crystal & symmetry & theory & magnetic moment [μB/atom] \\
\hline
potassium magnesium phosphate (KMgPO$_4$) & P2$_1$/c & r²SCAN & 0.0 \\
RbPbF3 & Pnma & r²SCAN & 0.0 \\
Ca$_2$Pd$_6$Al$_{11}$ & R$\bar{3}$m & r²SCAN & 0.0 \\
ThMnCoGa$_2$ & Imm2 & r²SCAN & 0.0 \\